Calculated properties

Formula & Space group & Case & Method & Remark & Result \\
\hline
NH$_{4}$NaLi$_{2}$Lu$_{3}$Be$_{2}$F$_{17}$ & R3, No. 146 & - & HSE & - & theoretical energy band gap 8.81 eV \\
film of cubic LiBr (100) on tetragonal Sr$_{2}$TiO$_{4}$ (001) & - & - & r2SCAN+rVV10 & - & work of separation 0.916 J m⁻²; shortest interatomic distance across the interface 2.01 Å; interface dipole potential step ΔV 3.36 eV \\
F-43m ZnS(110) on C2/c Y2MoO6(100) & - & - & r2SCAN+rVV10 with HSE06 band edges & - & VBO (ZnS − Y$_{2}$MoO$_{6}$) 1.01 eV; CBO (ZnS − Y$_{2}$MoO$_{6}$) 1.08 eV \\
Pt contact to SiGe (001) & - & - & r²SCAN & - & interfacial energy γ -4.13 J m⁻² \\
SiGe (Ge content 90.625%)/SiGe (Ge content 62.5%) heterojunction, pseudomorphic on Ge(001) & - & - & HSE06 + SOC & - & CBO (Si$_{0.375}$Ge$_{0.625}$ − Si$_{0.09375}$Ge$_{0.90625}$) -0.218 eV; VBO (Si$_{0.09375}$Ge$_{0.90625}$ − Si$_{0.375}$Ge$_{0.625}$) 0.161 eV; theoretical bandgap of Si$_{0.09375}$Ge$_{0.90625}$ 0.776 eV; theoretical bandgap of Si$_{0.375}$Ge$_{0.625}$ 0.719 eV \\
ordered CaSn$_{0.75}$Ge$_{0.25}$ & Pmm2, No. 25 & partner: GaN(10-10), face: (0 0 1) & r2SCAN+rVV10 with HSE06's edges & - & electron Schottky barrier in contact with GaN(10$\bar{1}$0) from r2SCAN+rVV10 using HSE06 band edges 0.99 eV; Φ$_{Bp}$ at the GaN(10$\bar{1}$0) interface (r2SCAN+rVV10, HSE06 band edges) 2.26 eV \\
film of tetragonal MnF$_{2}$ (100) on trigonal SiO$_{2}$ (10$\bar{1}$1), lattice match 2 & - & - & r2SCAN+rVV10 & - & shortest interatomic distance across the interface 1.59 Å \\
film of tetragonal ZrAl$_{3}$ (101) on cubic BeS (110) & - & - & r2SCAN+rVV10 & this method failed a lab check: work of separation & work of separation 0.940 J m⁻² \\
LaYScAlO$_{6}$(112) & P$\bar{1}$, No. 2 & - & r²SCAN & - & IP 6.17 eV \\
VGe$_{2}$ contact to Si (001) & - & - & r²SCAN & - & interfacial energy γ 1.09 J m⁻² \\
Pm-3m HoRh(100) on Fm-3m CaO(100) & - & - & r2SCAN+rVV10 with HSE06 band edges & this method failed a lab check: a barrier's change between two metals on one substrate; 4f levels left out & electron barrier height 2.19 eV; hole barrier height 3.13 eV \\
film of cubic BaMoO$_{3}$ (110) on pyrochlore Bi$_{2}$Ru$_{2}$O$_{7}$ (110) & - & - & r2SCAN+rVV10 & - & shortest interatomic distance across the interface 1.78 Å \\
Pt (001) in contact with CaF$_{2}$ (110) & - & - & r2SCAN+rVV10 with HSE06 band edges & - & electron barrier height 5.36 eV \\
Fe5Co4Al & P4/mmm & - & r²SCAN & - & epitaxial strain on GaAs(001) (best simple symmetry-preserving lattice match) 0.2 % \\
Li$_{3}$Zn$_{2}$Be$_{8}$B$_{3}$O$_{16}$ & P$\bar{4}$, No. 81 & - & r²SCAN & - & cell volume per atom 7.5 Å^3/atom \\
F-43m CdSe(110) on Cmc21 Mg2PN3(100) & - & - & r2SCAN+rVV10 with HSE06 band edges & - & VBO (CdSe − Mg$_{2}$PN$_{3}$) 0.00509 eV; CBO (CdSe − Mg$_{2}$PN$_{3}$) -3.75 eV \\
film of tetragonal MgF$_{2}$ (110) on hexagonal CdS (11$\bar{2}$0), lattice match 2 & - & - & r2SCAN+rVV10 & - & work of separation 0.333 J m⁻²; shortest interatomic distance across the interface 2.33 Å; interface dipole potential step ΔV 0.482 eV \\
film of rhombohedral LaCuO$_{3}$ (01$\bar{1}$2) on orthorhombic YGe$_{3}$ (010) & - & - & r2SCAN+rVV10 & - & work of separation 6.33 J m⁻²; shortest interatomic distance across the interface 2.26 Å; contact potential difference V$_{CPD}$ 3.77 eV \\
InAs/AlAsSb (Sb content 87.5%) heterojunction, pseudomorphic on InAs(001) & - & - & HSE06 + SOC & - & CBO (AlAs$_{0.125}$Sb$_{0.875}$ − InAs) 1.35 eV; VBO (InAs − AlAs$_{0.125}$Sb$_{0.875}$) -0.157 eV; theoretical bandgap of InAs 0.300 eV; theoretical bandgap of AlAs$_{0.125}$Sb$_{0.875}$ 1.50 eV \\
Ti3Ta5C4 & R3m & - & r²SCAN & the magnetic order is undecided & net spin moment 0.00 μ_B/atom \\
Cmcm CaSO4(001) on F-43m SiGe(110) & - & - & r2SCAN+rVV10 & - & work of separation 0.181 J m⁻²; shortest interatomic distance across the interface 1.96 Å; interface dipole potential step ΔV -0.720 eV \\
Zr$_{3}$NbO & Pm$\bar{3}$m, No. 221 & - & r²SCAN & - & cell volume per atom 18.1 Å^3/atom \\
Y$_{2}$Hf$_{2}$Cu$_{2}$O & I4/mmm, No. 139 & - & r²SCAN & - & formation energy from the elements -1.00 eV per atom \\
Gd contact to BP (110) & - & - & r2SCAN with HSE06 band edges & this method failed a lab check: a barrier's change between two contacts on one III–V crystal; this method failed a lab check: a barrier's change between two nitrides or other such compounds on Si or Ge; 4f levels left out & electron barrier height 1.46 eV; hole barrier height 0.487 eV \\